Simulation summary

Sc4InGaN2 (11-20) surface in P-6m2, hexagonal, d_slab = 4.8 Å
functional: DFT (PBEsol)
surface energy: 1.65 J/m2

CaCu2S2 in P-3m1, (11-20) surface, 15.4 Å film
functional: MACE-MPA-0 (machine-learned potential)
surface energy: 0.53 J/m2

Zr3IrGa5 (10-10) surface in P-62m, hexagonal, d_slab = 23.0 Å
functional: r2SCAN+SOC
remark: doubtful: it includes the strain energy of another functional's geometry
surface energy: 1.51 J/m2

Hf2NbCN2 in I4mm, (100) surface, 9.5 Å film
functional: DFT (PBEsol)
surface energy: 3.08 J/m2